First-principles data

At the r²SCAN level, Y2Mn3Ge4 in Cmce shows an Y 4d PDOS per atom integrated over occupied states of 2.2, an occupied Y 4d band centre relative to EF of -2.72 eV, a Mn 3d PDOS per atom integrated over occupied states of 5.6, an occupied Mn 3d band centre relative to EF of -3.02 eV, a Ge 4s PDOS per atom integrated over occupied states of 1.5 and an occupied Ge 4s band centre relative to EF of -8.86 eV. At the r²SCAN level, Ba4Au3Ge in Pmm2 shows an incompressibility of 34 GPa. At the r²SCAN level, Sc4Ni5Zn in P4/mmm shows an absorption cross section per particle volume (C_abs/V) for a small sphere immersed in water, 400 to 700 nm of 19 μm²/μm³ and an absorption cross section per particle volume (C_abs/V) for a small sphere immersed in water, 700 to 1350 nm of 8.2 μm²/μm³. According to r2SCAN + SOC, C15H18N2O2S in P-1 has a spin splitting of the valence band of 0.00 meV, a linear spin-splitting coefficient for holes of 0.00 eV Å, a spin splitting of the conduction band of 0.00 meV and a conduction-band spin-splitting coefficient α of 0.00 eV Å. At the r2SCAN+rVV10 level, BaSrTeSe in R3m shows an elastic shear modulus of 23.2 GPa, a Young's modulus E of 58.0 GPa, a Poisson's coefficient ν of 0.25, a crystallographic density Dx of 4.91 g/cm³, a bulk modulus (K) of 38.4 GPa and a universal anisotropy of 1.0. According to r2SCAN+U, VPO4·H2O in C2/c has an electron band mass of 4.60 m_e. According to r²SCAN, LiPtBi2 in P-3m1 has an electronic DOS at the Fermi energy of 0.29 per eV per atom. According to r2SCAN+U, CoF2 in Pbcn has an effective hole mass parallel to b of 4.1 m_e, an a-axis hole mass mh,a of 8.6 m_e and an effective mass of holes in the c direction of 14 m_e. According to r²SCAN, CeCrOSe2 in C2/m has an E_f of -2.1 eV/atom. According to r²SCAN, Ca8Pd2Au in Cm has a Vzz at the Pd nucleus of -7.49 ×10²¹ V/m², an electric field gradient asymmetry η at the palladium nucleus of 0.46, a magnitude of the Pd quadrupole coupling constant of 119 MHz and a highest zero-field quadrupole resonance frequency of the Pd nuclei of 34.5 MHz. At the r2SCAN+rVV10 level, C9H12Br2CuN4O3 in P-1 shows a DOS effective mass md* of the conduction band of 14 m_e, a Nc at 300 K of 1.3e+21 per cm³, an energy distance to the next-lowest conduction band with the same spin orientation of 0.62 eV, a hole eff. mass of 15 m_e, an effective hole mass for density of states calculations of 9.4 m_e and an effective valence band density of states (300 K) of 7.2e+20 per cm³. At the r2SCAN+rVV10 level, La4GeBiS2 in P2/m shows a Vzz at the Ge nucleus of 1.10 ×10²¹ V/m², an electric field gradient asymmetry η at the germanium nucleus of 0.53, a magnitude of the Ge quadrupole coupling constant of 5.21 MHz, a highest zero-field quadrupole resonance frequency of the Ge nuclei of 0.848 MHz, a Vzz at the Bi nucleus of 4.99 ×10²¹ V/m² and an electric field gradient asymmetry η at the bismuth nucleus of 0.94. At the r²SCAN level, Mg2Ag2Ga3 in C2/m shows a CIE L* of 88, an a* value of 1, a b* of -1 and a chroma in the CIE L*a*b* colour space of 1. At the r²SCAN level, Zr7In3 in C2/m shows an average Bader volume of Zr of 20.1 Å^3 and an average Bader volume of In of 27.7 Å^3. At the r2SCAN+rVV10 level, NiRhSe4 in P2/m shows a Re(ε) at 633 nm of -2.9 and an imaginary part of the dielectric function at 633 nm of 22. At the r²SCAN level, YScAu4Zn2 in R-3m shows an Y-4d N(EF) per eV per Y atom of 0.82, a Sc-3d N(EF) per eV per Sc atom of 0.90, an Au-5d N(EF) per eV per Au atom of 0.068 and a Zn-3d N(EF) per eV per Zn atom of 0.006. According to r2SCAN+rVV10, K3Ce3ThSe8 in R-3m has an energy separation to the next valence band of the same spin of 0.00 eV and an energy separation between the spin-up and spin-down valence-band maxima of 0.03 eV. According to r²SCAN, the 193Ir Mössbauer effect in CaIrZnGe2 in I-4m2 has an Ir isomer shift relative to Ir metal of -0.40 mm/s. According to r²SCAN, CaBiO2Cl in P21/m has a ⟨q_Bader⟩(Ca) of 1.61 e, a ⟨q_Bader⟩(Bi) of 1.84 e, a ⟨q_Bader⟩(O) of -1.31 e and a ⟨q_Bader⟩(Cl) of -0.83 e. At the r²SCAN level, Ba2CuGaS4 in P21/m shows an elastic stiffness constant C44 of 24.2 GPa, an elastic stiffness constant C55 of 40.9 GPa, an elastic stiffness constant C66 of 20.2 GPa, an elastic stiffness constant C15 of -10.1 GPa, an elastic stiffness constant C25 of 4.3 GPa and an elastic stiffness constant C35 of 3.3 GPa. According to r2SCAN+rVV10, HgCdIn2I4 in C2/m has a VB1–VB2 splitting of 0.97 eV. At the r²SCAN level, WFe4Ir in F-43m shows an incompressibility of 230 GPa. According to r²SCAN, Sr2Rh3AgSb4 in P-4m2 has an absorption cross section per particle volume (C_abs/V) for a small sphere immersed in water, 400 to 700 nm of 29 μm²/μm³ and an absorption cross section per particle volume (C_abs/V) for a small sphere immersed in water, 700 to 1350 nm of 7.7 μm²/μm³. At the r²SCAN level, La8RuAl2 in C2/m shows a computed electronic band gap of 0.0 eV. According to r2SCAN+rVV10, AgGaTe2 in R3m has an ε2^inter(0.5 eV) of 8.3, an ε2^inter(0.75 eV) of 6.0, an ε2^inter(1 eV) of 5.3, an ε2^inter(1.25 eV) of 4.5, an ε2^inter(1.5 eV) of 5.7 and an ε2^inter(2 eV) of 3.6. According to r²SCAN, Y6Mg2ON in Fm-3m has a CIE L* of 75, an a* value of -7, a b* of 0.00 and a chroma in the CIE L*a*b* colour space of 7. At the r²SCAN level, the 193Ir Mössbauer spectrum of VIr5 in Cmmm shows a ⟨δ⟩ relative to Ir metal of 0.47 mm/s. At the r²SCAN level, KCu4S3 in P4/mmm shows a ρλ figure of merit along the worst transport axis of 105 ×10⁻¹⁶ Ω m². At the r²SCAN level, La5Rh2Ag in I4/mcm shows an E_f of -0.5 eV/atom. According to r²SCAN, Zr3As in P42/n has an elastic stiffness constant C16 of -2.7 GPa. At the r2SCAN shifted to the HSE06 gap level, Cs2CeO3 in Cmc21 shows a refractive index extrapolated to infinite wavelength of 1.84, a high-frequency relative permittivity of 3.40, a real refractive index (589 nm) of 1.89, a long-wavelength birefringence of 0.069, a birefringence at a wavelength of 589 nm of 0.085 and a νd of 23. At the r2SCAN+rVV10 level, ordered Ba3As0.5P1.5 in R3 shows an elastic shear modulus of 9.1 GPa, a Young's modulus E of 24.8 GPa, a Poisson's coefficient ν of 0.36, a crystallographic density Dx of 3.98 g/cm³, a bulk modulus (K) of 28.5 GPa and a universal anisotropy of 0.16.